Computed values

Cu₁₀W₈O₂₉ [C2/m], gap: HSE06, wavelength: 589, thickness: 500 by r2SCAN with independent particles and HSE06's gap → spread of the onset of absorption between polarisations 0.60 eV, absorption coefficient at 589 nm 3.23 per μm, limiting solar efficiency of a film 500 nm thick 22.7 %, electronic permittivity by independent particles 5.79
Sr2BiFeO6 [P21/c], gap: HSE06, wavelength: 589, thickness: 500 by r2SCAN+U with independent particles and HSE06's gap → spread of the onset of absorption between polarisations 0.20 eV, absorption coefficient at 589 nm 0.07 per μm, limiting solar efficiency of a film 500 nm thick 11.6 %, electronic permittivity by independent particles 5.26
Ga3AlN4 [Pmn21], gap: G0W0, wavelength: 589, thickness: 500 by r2SCAN with independent particles and G0W0's gap → spread of the onset of absorption between polarisations 0.02 eV, absorption coefficient at 589 nm 0.00 per μm, limiting solar efficiency of a film 500 nm thick 0.0 %, electronic permittivity by independent particles 4.53, Abbe number 34.5